Simulation summary

baddeleyite-type hafnium oxide, silver at the hafnium position, charge +2, spin 1/2, about C1 symmetry, nucleus: Hf with 7 O at 2.02 to 2.24 Å, 2.15 Å from the atom with the most spin
functional: DD-PBE0 on HSE06 geometries
remark: the isotropic part lacks core polarization
isotropic hyperfine coupling constant of ¹⁷⁷Hf: -18.2 MHz
¹⁷⁷Hf dipolar HFC A_dip (A∥ = A_iso + 2A_dip): 0.57 MHz